Simulation summary

According to PBEsol, MgCdZn$_2$S$_4$ (P3m1, no. 156) has an average volume per atom of 21 Å^3/atom. At the MS2 level, a sheet of CrSBr (Pmmn) (1 layer) shows a highest spin moment of any atom of 2.930 μ_B. According to revPBE, the (11-20) surface of ZrSiC2 (R3m) (9.9 Å film) (remark: doubtful: it includes the strain energy of another functional's geometry) has a surface energy of 1.0 J/m^2. At the PBEsol level, a (010) slab of Bi$_2$Sb$_2$SeTe$_5$ (Cm, no. 8) (8.6 Å thick) shows a calculated minimum vertical band gap of 0.666 eV. According to PBE, a (001) slab of InBi (P4/nmm, no. 129) (15.0 Å thick) has an average nearest-neighbor distance ⟨d$_{NN}$⟩ of 3.121 angstrom, a vertical distance between the film's topmost and bottommost nuclei of 13.76 angstrom and a closest atom–atom distance of 3.079 angstrom. At the r²SCAN+rVV10 level, an Ag-on-Zn substitution (Ag$_\text{Zn}$) in C15 ZrZn$_2$ (1 out of 16) shows an energy of substitution of 0.7 eV. At the PBEsol level, monoclinic GaAlO$_3$ (remark: doubtful: it includes the strain energy of another functional's geometry) shows a formation enthalpy of -2.5 eV per atom. According to PBE, a (101) slab of L10 NiFe (16.5 Å thick) has a surface energy of 2.1 J/m^2. At the r²SCAN+D3(BJ) level, a sheet of Hf3ZrSe8 (C2/m) (1 layer) shows an ionization potential of 5.9 eV. According to r²SCAN+rVV10, GeSb$_2$Se$_4$ (R3m, no. 160) (remark: doubtful: it includes the strain energy of another functional's geometry) has a formation enthalpy of -0.2 eV per atom. According to PET-OMat-S (machine-learned potential), an Au-on-Zn substitution (Au$_\text{Zn}$) in CdZnS$_2$ (R3m, no. 160) (1 out of 7) has an energy of substitution of 2.2 eV. At the PBEsol level, a (100) slab of TiSi (Cmmm, no. 65) (7.2 Å thick) shows an E$_{vac}$ − E$_F$ of 4.0 eV. According to LDA, the (0001) surface of PaPt3 (P63/mmc) (7.5 Å film) has an electronic density of states near the Fermi level (within about 0.2 eV) of 1.015 states/eV per atom. According to HSE06, neutral interstitial F (F$_\text{i}$) in Ge$_2$SbAlTe$_5$ (P3m1, no. 156) (36-site supercell) (remark: doubtful) has a net spin magnetisation per cell of 0.494 μ_B and a highest spin moment of any atom of 0.047 μ_B. At the PET-OMat-S (machine-learned potential) level, SrEuSi$_3$Ge (Imm2, no. 44) shows an average volume per atom of 23 Å^3/atom. According to r²SCAN+D3(BJ)-ATM, the neutral La self-interstitial (La$_\text{i}$) in La$_2$Cl$_3$I$_3$ (Amm2, no. 38) (24-site supercell) has a net spin magnetisation per cell of 1.006 μ_B and a highest spin moment of any atom of 0.199 μ_B.